Within r²SCAN+U, PuCd2O5 (space group No. 63) is found to have a net magnetic moment μ of 0.00 μB per atom.